With HSE06-D3(BJ)//r2SCAN+rVV10, we obtain for the ligand transfer F* + GaCl3 → Cl* + GaFCl2, which hands Cl to a top Al atom (originally bonded to 3 O and 3 F) on fluorine-passivated α-Al₂O₃(0001) with 15.3 fluorine atoms per nm² (1.37 nm² cell) (remark: r2SCAN+rVV10 missed its lab check on barriers; a surface atom is also pulled from its site) an activation barrier relative to the adsorbed state of 2.25 eV, an energy of the transition state relative to the isolated reactants of 1.74 eV and an E_TS − E_products(ads) of 0.15 eV.

Calculations on the 11 O atoms (those within 4 Å of the defect) at an O vacancy (charge +2; the missing O was bonded to 2 In and 2 Zn; nearest metals Zn at 1.9 Å, In at 1.9 Å, Zn at 2.0 Å, In at 2.5 Å and Zn at 3.0 Å) in a-InZnO (In:Zn = 1:2) with r²SCAN (remark: not checked against measurements; a learned potential made the glass; without the cell's charged background, about 0.2 eV higher per unit of positive charge) yield an average initial-state O 1s BE shift vs. the same atoms in the defect-free cell of 0.21 eV.

Calculations on Sc at the In position (Sc_In) in bixbyite indium sesquioxide [Ia3̄] (C2-symmetric In site, charge +2, no free-carrier scattering, 1e20 defects/cm³) with HSE06 (partly with r2SCAN force constants) + T-matrix and Boltzmann transport (remark: the same calculation in r2SCAN missed its lab check on dopants that give free carriers; the defect's scattering is probably a little low) yield an average inverse relaxation time for phonon-defect scattering at 0.5 THz (force-constant change ΔK only) of 0.032 ns⁻¹, an average inverse relaxation time for phonon-defect scattering at 1 THz (force-constant change ΔK only) of 0.49 ns⁻¹, an average inverse relaxation time for phonon-defect scattering at 1.5 THz (force-constant change ΔK only) of 2.4 ns⁻¹, an average inverse relaxation time for phonon-defect scattering at 2 THz (force-constant change ΔK only) of 8.4 ns⁻¹, an average inverse relaxation time for phonon-defect scattering at 3 THz (force-constant change ΔK only) of 75 ns⁻¹ and an average inverse relaxation time for phonon-defect scattering at 4 THz (force-constant change ΔK only) of 77 ns⁻¹.

Calculations on Pd on Ge's site in diamond-cubic Ge [Fd-3m] (in its lowest form at each charge) with DD-r2SCAN (remark: the spin is unsure) yield a lowest eigenvalue of the elastic dipole tensor in charge state -1, with the Fermi level at the VBM (positive for lattice expansion) of -6.3 eV, an intermediate principal value of the force dipole tensor (elastic dipole, positive for dilation of the crystal) in the -1 charge state, E_F at the valence band top of -1.6 eV and a P_1 in the -1 charge state for E_F = E_v (elastic dipole principal values ordered P_1 ≥ P_2 ≥ P_3, positive for dilatation of the crystal) of 7.6 eV.

Calculations on Be at the Ga position neighboring In at the Ga position (Be_Ga–In_Ga) in β-gallia (charge -1, on the Ga site with 4 O at 1.84 to 1.87 Å and the Ga site with 6 O at 1.94 to 2.07 Å) with r²SCAN (remark: such values missed their lab check) yield an O 1s E_B(defective) − E_B(pristine) in the initial-state picture for an atom 1.0 Å from the defect centre of -1.17 eV, an O 1s E_B(defective) − E_B(pristine) in the initial-state picture for an atom 2.0 Å from the defect centre of -0.83 eV, an O 1s ΔBE (initial state, defective minus perfect crystal, 2-atom average at 2.5 Å from the defect center) of -0.45 eV, an O 1s E_B(defective) − E_B(pristine) in the initial-state picture for an atom 2.9 Å from the defect centre of -0.99 eV, an O 1s E_B(defective) − E_B(pristine) in the initial-state picture for an atom 3.0 Å from the defect centre of -0.97 eV and an O 1s E_B(defective) − E_B(pristine) in the initial-state picture for an atom 3.1 Å from the defect centre of -0.34 eV.

With HSE06 ΔSCF on r2SCAN+rVV10 geometries, we obtain for a Si atom (in H6NSi2; bonded to 3 H and N; one of 2 alike) of reacted trisilylamine (split into SiH3 (on Ge) and H6NSi2 (on Si)) on clean p(2×2)-reconstructed Si₀.₅Ge₀.₅(100) surface with asymmetric dimers (coverage 0.82 per nm²) (remark: its lab check passed, but had no case like this; one random arrangement of the alloy; other products may be lower) a Si 2p3/2 core-level binding energy (CLBE, from the surface's pre-adsorption vacuum level, aligned to one measured peak) of 105.67 eV and a silicon 2p3/2 core-electron binding energy shift (ΔCEBE) from the same level in the substrate of 1.44 eV.

With HSE06, we obtain for Cr at the B position (Cr_B) in zinc-blende boron nitride (charge -1, spin 2, about Cs symmetry, nucleus: B with 4 N at 1.49 to 1.59 Å, 2.6 Å from the atom with the most spin, mean of 4 alike) (remark: in a test radical the isotropic part was over 25% off the all-electron value) an A(¹¹B) principal value (smallest in magnitude) of 1.29 MHz, an intermediate-magnitude principal value of A(¹¹B) of 1.68 MHz, a largest-magnitude principal value of the ¹¹B hyperfine tensor of 5.19 MHz and a part of the ¹¹B hyperfine constant a_iso due to core-electron spin polarization of -0.09 MHz.

With PBEsol (partly with r2SCAN force constants) + T-matrix and Boltzmann transport, we obtain for Al at the C position (Al_C) in 4H-carborundum [P6₃mc] (4H polytype, hexagonal (h) C site, charge +4, 1 unpaired electron, Al relaxed off the site, like an interstitial beside a vacancy, no free-carrier scattering, 1e20 defects/cm³, averaged over directions) (remark: the same calculation in r2SCAN missed its lab check on dopants that give free carriers; leaves out scattering by the defect's spin or reorientation; rough, as its electronic state depends on the k-points; sensitive to a small gap between the defect's levels) a lattice thermal conductivity at 300 K with defect scattering from the mass difference only of 370 W/m-K.

With r²SCAN, we obtain for the hexagonal aluminium nitride(0001) surface [P6₃mc] (wurtzite structure, 19.9 Å slab, with a stepped cut in a cell of 6.21 × 6.21 Å at 60°, on one of the slab's two faces, for the Al atom 0.19 Å below the outermost atom) (remark: may depend on the slab's thickness) a Bader effective charge Q of 2.38 e and a shortest Al-N interatomic distance of 1.799 angstrom.

With r2SCAN with semicore states, we obtain for an In atom (bonded to 5 O at 2.00 to 2.47 Å) in a-InZnO (In:Zn = 5:1) (defect-free, quenched sample 5) (remark: such values missed their lab check, which had only other elements; a learned potential made the glass) an indium-115 quadrupolar coupling C_Q of 261 MHz.

With ωB97M-V//r2SCAN+rVV10, we obtain for the ligand transfer F* + BF2Cl → Cl* + BF3, which hands Cl to a top La atom (originally bonded to 9 F) on (0001) LaF₃ (1.33 nm² cell) (remark: r2SCAN+rVV10 missed its lab check on barriers; a higher saddle may lie on the way; a lower path may exist; a more strongly bound state lies off this path) an overall activation energy with desorption included, taken as the largest climb from any state to a later one of 0.51 eV.

Calculations on an ordered monolayer of the thiol C12H23F3S (R-SH → RS* + H*, R = 12,12,12-trifluorododecyl, H* on a surface anion) on uncoated wurtzite-phase ZnO (101̄0) (3.98 molecules per nm², 2 per cell) with rev-vdW-DF2 (remark: this kind of calculation missed its lab check) yield a d_SAM (top uncoated-surface atom to top adsorbate atom, excl. H) of 13.8 angstrom.

With ωB97X-D3(BJ), we obtain for the product complex of the gas-phase ligand exchange RhCl3 + Al(N(CH3)2)3 → Rh(N(CH3)2)Cl2 + Al(N(CH3)2)2Cl (singlet) a length of the Rh–Cl bond that is cleaved in the reaction of 4.76 angstrom, a MBO of the Rh–Cl bond that breaks in the reaction of 0.00, a length of the Al–N bond that is cleaved in the reaction of 4.09 angstrom, a MBO of the Al–N bond that breaks in the reaction of 0.00, a Rh-N internuclear distance for the bond formed in going from reactants to products of 1.84 angstrom and a Rh–N Mayer BO (bond made in the reaction) of 1.17.

With r²SCAN, we obtain for a Zn atom (bonded to 5 O; to 4 O without the defect; 3.53 Å from the defect) at an O vacancy holding one H (charge +1; as H on metal; the missing O was bonded to 2 Ga and 1 Zn; nearest metals Ga at 1.8 Å, Zn at 2.0 Å, Ga at 2.8 Å, Zn at 3.3 Å and Ga at 3.5 Å) in a-InGaZnO (In:Ga:Zn = 1:3:2) (remark: such values missed their lab check; a learned potential made the glass; includes a lasting rearrangement of the glass) a ⁶⁷Zn quadrupole coupling constant (C_Q) of -17.2 MHz and an EFG tensor asymmetry of 0.36.

With r²SCAN, we obtain for interstitial B (Bᵢ) in trigonal ditantalum carbide [P3̄m1] (most stable site, B next to 6 Ta and 2 C) a B LVM energy (lowest of 3 modes, fixed host) of 84 meV, a second-lowest of the three local vibrational mode energies of B (host atoms fixed) of 84 meV and a highest of the three localised-mode energies of boron (frozen host) of 90 meV.

Calculations on an N atom (bonded to 2 C and Hf; one of 2 alike) of intact adsorbed HfCp(NMe2)3 on bare W(110) surface (coverage 0.88 per nm²) with RPBE ΔSCF on r2SCAN+rVV10 geometries (remark: its lab check passed, but had no case like this; partly dissociated, with a bond stretched by over 18%) yield a binding energy of the N 1s photoemission line (zero at the Fermi level, calibrated using one measured line) of 397.79 eV.

Calculations on Ta at the Hf position neighboring interstitial H (Ta_Hf–Hᵢ) in monoclinic hafnium dioxide (net spin 0 μB at charge 0 and 1 μB at charge -1) with r²SCAN (remark: the host also self-traps holes; such energies were too low in their lab check) yield a vertical PL energy, valence band hole captured by the defect at q = -1 of 3.44 eV.

With r2SCAN+rVV10, we obtain for a ferroelectric o-phase (Pca21) Hf₀.₅Zr₀.₅O₂ (001) layer between two grounded Ti-terminated TiN (111) contacts (8 cation planes thick, ordered alloy, rock-salt TiN strained to fit the film, abrupt single-domain model, polarization counted from cubic fluorite, with Ta in place of the metal of the electrode's first plane at its top interface, polarized away from the top interface, at the interface that the polarization points toward) (remark: not checked against measurements; the film became distorted at an interface; the film reconstructed here) an areal density of Zr(film)–Ti(electrode) contacts of 12.6 per nm², a min. contact length (film Zr to electrode Ti) of 2.91 angstrom and an average length of interfacial contacts between Zr atoms of the film and Ti atoms of the electrode of 3.30 angstrom.

With LAK on r2SCAN geometries, we obtain for an O atom (bonded to 3 In; 3.11 Å from the defect) at an O vacancy holding one H (charge +1; as H on metal; the missing O was bonded to 4 In; nearest metals In at 2.1 Å, In at 2.2 Å, In at 2.3 Å, In at 2.8 Å and In at 3.8 Å) in a-InGaZnO (In:Ga:Zn = 4:1:1) (remark: such values missed their lab check; a learned potential made the glass) a ¹⁷O quadrupole coupling C_Q (eQV_zz/h) of 4.06 MHz.

Calculations on the reaction Al(CH3)ClI* → Al(CH3)I* + Cl* on Al-terminated D023-ZrAl3(110) with r2SCAN+rVV10//rev-vdW-DF2 (remark: the same calculation in rev-vdW-DF2 missed its lab check) yield a barrier height from the adsorbed reactant to the transition state of 0.15 eV and a transition-state energy relative to the gas-phase reactant of -1.97 eV.

Calculations on NaCl-type Zn₀.₆₇Mg₀.₃₃O with Ga on 8.33% of cation sites, compensated by 4.17% cation-site vacancies (stress-free, one quasi-random Zn26Mg16Ga4O48 cell) with LDA (remark: the same calculation in HSE06 missed its lab check) yield a calculated band gap (counting any defect levels) of 1.87 eV.

With r2SCAN with half a core hole, we obtain for the mean spectrum of 64 random O atoms in amorphous In-Ga-Zn oxide (In:Ga:Zn = 1:2:1) (defect-free, 1 eV broadening, energy scale calibrated to ZnO's measured peak) (remark: such values missed their lab check; a learned potential made the glass) an O K-edge absorption onset at a cross section of 0.25 Mb of 532.14 eV, a spectral centroid E_c of the oxygen K-edge absorption in the range 528 to 548 eV of 538.96 eV and a photon energy hν of the single maximum in the O K-edge photoabsorption cross-section of 537.7 eV.

With harmonic transition-state theory on RPBE//rev-vdW-DF2, we obtain for SiH₃Cl* → SiH₃* + Cl* on Si-terminated Mo₃Si(110) with 8.9 Si/nm² preadsorbed (1.35 nm² cell) a log10 of the site-normalized backward rate constant in s⁻¹ at unit coverages, 300 °C of -1.0 and a log10 of the reactive sticking coefficient at 300 °C of -10.6.

Calculations on the reaction 1/2 S2(g) → S(surface) on S-covered TiN(100) at a coverage of 11.2 S atoms/nm², starting from the clean surface (0.71 nm² cell) with RPBE//r2SCAN+rVV10 (remark: not checked against measurements; a rebuilt layer, which a real surface needn't reach) yield an average reaction energy from zero to this coverage of -0.67 eV and a mean ΔE_rxn from 8.4 nm⁻² up to this coverage of -0.23 eV.

With r2SCAN+rVV10, we obtain for a free-standing (101) film of 6 cation layers cut from tetragonal (P42/nmc) HfO2 (indexed on a 3.6 × 3.6 × 5.2 Å cell, with 2 H2O taken up on each face, doped with 1 Ti for Hf per 45 Å² cell, dopants in the outermost cation layer at the face with the lower vacuum level before doping) (remark: not checked against measurements; includes the doped film's leaving its phase; sensitive to the arrangement of H; the k-mesh can miss a band edge) an ionisation energy at the face with the higher vacuum level before doping of 6.92 eV, a vacuum level minus VBM at the face whose vacuum level was lower before doping of 5.18 eV, an EA on the side with the higher vacuum level before dopant incorporation of 4.94 eV, an electron affinity at the face with the lower pre-doping vacuum level of 3.20 eV and a calculated band gap (counting any surface states) of 1.98 eV.

With HSE06 (relaxed in HSE06), we obtain for oxygen vacancy in amorphous indium–tin oxide (In:Sn atomic ratio 1:1) (remark: a learned potential made the glass; not checked against measurements) a σ over sites of the lowest single-hop barrier for vacancy migration, charge +2 of 0.27 eV.

With HSE06, we obtain for a V_O + H + F complex near the a-HfO₂/a-InGaZnO₄ interface (0.0 Å into the amorphous HfO2 from interface 1) (remark: one site in one model; includes a wider rearrangement of the stack; a lower structure may be missing; not checked against measurements) a passivation energy relative to H₂ and F₂ molecular reservoirs (negative = exothermic), E_F at midgap of amorphous InGaZnO₄ of -4.47 eV and a ΔE_r of passivation by HF incorporation (ΔE_r < 0 exothermic), E_F = midgap of a-InGaZnO₄ of -1.57 eV.

Calculations on the wet-etch step hydrolysing the Ge-H bond of Ge(SiH₃)₃-H (SiGe cluster model) with water and assisting NH₃ (3 further explicit waters, etchant at 1 mol/L, direct path with no adduct) with r2SCAN-D4/SMD//B3LYP-D4 (remark: this method missed its lab check; ωB97M-V's barriers for Ge and SiGe are far above those from measured etch rates) yield a largest free energy barrier at 25 °C measured from the reactants or any preceding minimum of 126.3 kJ/mol and a log₁₀(k_TST/s⁻¹) per bond (25 °C, [etchant] = 1 M) of -9.3.

Calculations on the SiF(a) → F(a) + Si(a) dissociation step on the Rh(100) facet with r2SCAN+rVV10//rev-vdW-DF2 (remark: not checked against measurements) yield a surface reaction energy ΔE, each adsorbate in its own cell of 1.39 eV.

With HSE06, we obtain for Mg at the Zr position neighboring Y at the Zr position (Mg_Zr–Y_Zr) in monoclinic zirconium oxide [P2₁/c] (in its lowest form at each charge) (remark: not checked against measurements) a V_rel (q = -1, E_F = VBM) of 4.8 Å3, an Ω_rel for q = -1 with E_F at the conduction-band minimum of 5.4 Å3, a dΔE_f/dε for (001) in-plane biaxial strain (positive in tension), q = -1, ε_F = 0 at the VBM of -145 meV/% and a dE_f/dε (uniaxial stress ∥ [100], tensile ε > 0, q = -1, E_F = E_VBM) of -124 meV/%.

With RPBE//rev-vdW-DF2, we obtain for the reaction HCOOH* → CHOH* + O* on Mo(110) precovered with 10.7 CO per nm² (1.12 nm² cell) (remark: not checked against measurements) a surface reaction energy ΔE, each adsorbate in its own cell of -0.02 eV.

With harmonic transition-state theory on RPBE//rev-vdW-DF2, we obtain for the reaction Si2H6* → SiH3SiH2* + H* on Si-terminated MnP-type RhSi(011) (axes b < a < c) precovered with 4.4 CH2CHCH2 per nm² (1.58 nm² cell) (remark: the layer rearranges into a higher form than its reference, and a lower one may exist; the barrier may be too high, as the path starts above the reactants' lowest state; the saddle is mainly another motion than the bond's breaking) a log10 of the site-normalized backward rate constant in s⁻¹ at unit coverages, 300 °C of -7.4.